Within PET-OMat-S (machine-learned potential), WPt2Cu in Pmmm is found to have a lowest optical phonon frequency at Γ (imaginary shown as negative) of 92.95 1/cm.

Within r2SCAN, Al$_{2}$InP$_{3}$ in I-4m2 (under 4 GPa) is found to have a lowest optical phonon frequency at Γ (imaginary shown as negative) of 87.28 1/cm, a κ$_{l}$,avg (300 K) of 35.74 W/mK, a 300 K lattice thermal conductivity (LTC) transverse to the c axis of 42.05 W/mK and a mean κ$_{lat}$ of the monoisotopic crystal at T = 300 K of 35.83 W/mK.

Within PET-MAD-S 1.6+D3(BJ) (machine-learned potential), SiAsS in P-1 (+2.4% uniaxial strain along [100], other dimensions held) is found to have a lowest optical phonon frequency at Γ (imaginary shown as negative) of 100.8 1/cm.

Ag$_{2}$Ba$_{2}$AsSb in P-6m2 was studied in r2SCAN, where its lowest optical phonon frequency at Γ (imaginary shown as negative) equals 58.89 1/cm.

CdBaAsH in P4/nmm (at the lattice parameters of BaMgAsH) was studied in HSE06, where its lowest optical phonon frequency at Γ (imaginary shown as negative) equals 60.01 1/cm.

ordered Ir$_{3}$Si$_{0.5}$Ge$_{0.5}$ in I-42m (uniaxial strain ∥ [001]: +2.25%) was studied in r2SCAN, where its lowest optical phonon frequency at Γ (imaginary shown as negative) equals 58.11 1/cm.

TaHf4VC3 in P3m1 was studied in PBEsol, where its lowest optical phonon frequency at Γ (imaginary shown as negative) equals -47.62 1/cm.

Au$_{2}$SiS$_{3}$ in Cmc2$_{1}$ was studied in r2SCAN, where its lowest optical phonon frequency at Γ (imaginary shown as negative) equals 34.49 1/cm, its average electronic part of the relative permittivity equals 5.774 and its static refractive index n(0) averaged over directions equals 2.403.

MoS$_{2}$ (molybdenum disulfide) in P6$_{3}$mc was studied in rVV10, where its lowest optical phonon frequency at Γ (imaginary shown as negative) equals 33.89 1/cm.

SrAl$_{2}$S$_{4}$ (strontium thioaluminate) in I422 was studied in PBEsol, where its lowest optical phonon frequency at Γ (imaginary shown as negative) equals 61.59 1/cm, its average electronic part of the relative permittivity equals 4.856, its static refractive index n(0) averaged over directions equals 2.204 and its birefringence Δn (n$_{e}$ − n$_{o}$) equals 0.122.

TiHfZn$_{2}$O$_{6}$ in R3 was studied in PBE0+SOC, where its lowest optical phonon frequency at Γ (imaginary shown as negative) equals 100.1 1/cm.

GaSc$_{3}$O in Pm-3m was studied in r2SCAN, where its lowest optical phonon frequency at Γ (imaginary shown as negative) equals 146.8 1/cm.

SrOBr in C2/m was studied in r2SCAN+D3(BJ), where its lowest optical phonon frequency at Γ (imaginary shown as negative) equals 60.24 1/cm.

Within MACE-MPA-0+D3(BJ) (machine-learned potential), BaPbI in R-3m is found to have a lowest optical phonon frequency at Γ (imaginary shown as negative) of 35.38 1/cm.

Within GFN1-xTB (tight binding), ordered Sn$_{0.2}$Ge$_{0.8}$ in R3m is found to have a lowest optical phonon frequency at Γ (imaginary shown as negative) of 27.89 1/cm.

Within MACE-MPA-0 (machine-learned potential), Ti6Al2O in P-3m1 (on the lattice of Ti6In2O) is found to have a lowest optical phonon frequency at Γ (imaginary shown as negative) of 95.54 1/cm.